Simulation summary

Crystal; System; Theory; Remark; O 1s XPS binding energy shift (initial-state approximation) referenced to the mean of all O sites in the defect-free film [eV]; ΔE_B(O 1s, initial state) with respect to the same site in the defect-free cell [eV]
amorphous InGaZnO4 of low density (5.53 g/cm³); "O atom (bonded to 1 In, 1 Ga and 2 Zn; 2.72 Å from the defect) at an O vacancy (charge +2; the missing O was bonded to 1 Ga and 3 Zn; nearest metals Ga at 2.3 Å, Zn at 2.6 Å, Zn at 3.1 Å, Zn at 3.5 Å and Ga at 3.6 Å)"; DFT-r2SCAN; "not checked against measurements; a learned potential made the glass; without the cell's charged background, about 0.2 eV higher per unit of positive charge; with the core hole its sign may differ"; 0.52; 0.51
a-InGaZnO (In:Ga:Zn = 10:1:1); "O atom (bonded to 4 In; 3.86 Å from the defect) at interstitial H (charge +1; as a hydroxyl; nearest metals In at 2.5 Å, In at 2.6 Å, In at 2.6 Å, In at 2.9 Å and In at 3.1 Å)"; DFT-r2SCAN; "not checked against measurements; a learned potential made the glass; without the cell's charged background, about 0.2 eV higher per unit of positive charge; with the core hole its sign may differ"; -0.25; -0.05
a-InGaZnO (In:Ga:Zn = 3:1:2); "O atom (bonded to 2 In and 1 Ga; to 1 In, 1 Ga and 1 Zn without the defect; 2.64 Å from the defect) at interstitial H (charge -1; as H on metal; nearest metals Zn at 1.7 Å, In at 1.9 Å, Ga at 2.4 Å, Zn at 3.2 Å and In at 3.3 Å)"; DFT-r2SCAN; "not checked against measurements; a learned potential made the glass; usually not the lowest form at this charge; without the cell's charged background, about 0.2 eV higher per unit of positive charge; with the core hole its sign may differ"; -0.35; -0.01
amorphous In-Ga oxide (In:Ga = 1:1); "O atom (bonded to 2 In and 1 Ga; to 3 In and 1 Ga without the defect; 3.96 Å from the defect) at interstitial H (charge -1; as a hydroxyl; nearest metals In at 2.4 Å, Ga at 2.5 Å, In at 2.5 Å, In at 2.7 Å and Ga at 3.0 Å)"; DFT-r2SCAN; "not checked against measurements; a learned potential made the glass; metals trap two of the electrons, and in HSE06 such forms are almost never as stable as charge +1; includes a lasting rearrangement of the glass; without the cell's charged background, about 0.2 eV higher per unit of positive charge; with the core hole its sign may differ"; -0.18; -0.45
a-InGaZnO (In:Ga:Zn = 2:1:3); "O atom (bonded to 2 In and 2 Zn; 3.20 Å from the defect) at interstitial H (charge -1; as H on metal; nearest metals Zn at 1.6 Å, Zn at 1.9 Å, Zn at 2.8 Å, Zn at 3.0 Å and In at 3.1 Å)"; DFT-r2SCAN; "not checked against measurements; a learned potential made the glass; the structure isn't a minimum in HSE06; usually not the lowest form at this charge; without the cell's charged background, about 0.2 eV higher per unit of positive charge; with the core hole its sign may differ"; 0.26; -0.04
a-InGaZnO (In:Ga:Zn = 1:1:2); "O atom (of a hydroxyl; neighbours Zn at 1.93 Å (which has 4 O), Ga at 1.99 Å (5 O); H at 0.991 Å; 0.99 Å from the defect) at interstitial H (charge -1; as a hydroxyl; nearest metals Zn at 2.3 Å, Zn at 2.3 Å, Ga at 2.5 Å, Ga at 2.8 Å and In at 3.0 Å)"; DFT-r2SCAN; "not checked against measurements; a learned potential made the glass; metals trap two of the electrons, and in HSE06 such forms are almost never as stable as charge +1; without the cell's charged background, about 0.2 eV higher per unit of positive charge; with the core hole its sign may differ"; -0.04; 0.21
a-InGaZnO (In:Ga:Zn = 2:1:1); "O atom (bonded to 3 In; 2.70 Å from the defect) at interstitial H (charge -1; as H on metal; nearest metals In at 1.7 Å, In at 2.1 Å, Zn at 2.5 Å, In at 3.2 Å and In at 3.4 Å)"; DFT-r2SCAN; "not checked against measurements; a learned potential made the glass; usually not the lowest form at this charge; includes a lasting rearrangement of the glass; without the cell's charged background, about 0.2 eV higher per unit of positive charge; with the core hole its sign may differ"; -0.46; -0.10